DFT results

DFT (PBEsol) gives HfRuTiSi₂ (#119) (remark: without LO-TO splitting) a highest Γ-point phonon frequency of 538 cm-1.

r2SCAN meta-GGA gives Pb₂SnSTeSe (#44) (remark: without LO-TO splitting) a highest Γ-point phonon frequency of 177 cm-1.

DFT (PBEsol) gives Al4AsO3 (I4/mmm) (remark: without LO-TO splitting) a highest Γ-point phonon frequency of 668 cm-1.

MACE-MPA-0 (machine-learned potential) predicts that HgSc₄As₄S (#160) (remark: without LO-TO splitting) has a highest Γ-point phonon frequency of 346 cm-1.